crystal  symmetry  system  theory  remark  ionization potential [eV]  measured
Zn6Se5Te(10-10) slab  P31m  12.1 Å slab  HSE06  -  6.22  -
TlSe-type In0.5Ga0.5Te(100) slab  -  4.1 Å slab  HISS  -  5.61  -
InAgS2(100) slab  Pmn2_1  6.2 Å slab  PBEsol+D3(BJ)  -  5.79  -
Ra2TeF2(100) slab  I4/mmm  4.4 Å slab  HSE06  -  3.77  -
CuF3  -  two-dimensional crystal  r²SCAN  -  10.17  -
SrAsH(110) slab  P2_1/m  15.8 Å slab  BEEF-vdW  -  3.87  -
BiSeI  P21/m  sheet, 2 layers  HSE12  -  6.69  BiSeI (Pnma): ionisation energy 6.3 eV (approximate; BiOI contamination observed on sample surface)
BiK3O4(100) slab  P-1  12.1 Å slab  HISS+SOC  -  6.03  -
AsP5  Cm  two-dimensional crystal, 3 monolayers  LDA  doubtful  5.06  -
SrH2S2  P-3m1  two-dimensional crystal, 4 monolayers  LDA  -  5.34  -
LiBa2AgP2  P-6m2  (11-20) surface, 6.7 Å film  r²SCAN+D3(BJ)-ATM+SOC  -  2.88  -
MoFr2OCl5(100) slab  I4mm  3.6 Å slab  GGA-PBEsol  -  5.13  -
ordered W0.5Mo0.5S2  -  two-dimensional crystal  GGA-PBEsol  -  5.86  -
ordered Mg0.5Hg0.5Te(110) slab  I-42d  9.1 Å slab  HSE06  -  5.86  -
Ga3NP2(100) slab  I-4m2  3.6 Å slab  HSE06  -  5.58  -
ZrBrCl  -  neutral bromine-on-chlorine antisite defect (Br_{Cl}) in a sheet, supercell of 36 atoms  HSE06  doubtful  4.30  -